DFT results

| Compound | Case | Functional | Remark | Stable charge with the Fermi level at the VBM of 4H-SiC [e] | Stable charge with the Fermi level at the CBM of 4H-SiC [e] |
|---|---|---|---|---|---|
| Si vacancy near the interface of SiO2 on the polar faces of 4H-SiC (model 4) | 3.8 Å into the 4H-SiC from interface 2, the C face, (000-1), of 4H-SiC against SiO2, at a site bonded to 4 C | r2SCAN | one site in one model; shallow levels aren't counted; the defect moves or rebonds away from this site | 2 | -3 |
| O vacancy near the Al₂O₃/4H-SiC(0001) interface | 5.4 Å into the amorphous Al2O3 from interface 1, the Si face, (0001), of 4H-SiC against Al2O3, at a site bonded to 3 Al | HSE06 | one site in one model; shallow levels aren't counted; includes a wider rearrangement of the stack; a lower structure may be missing | 2 | 0.00 |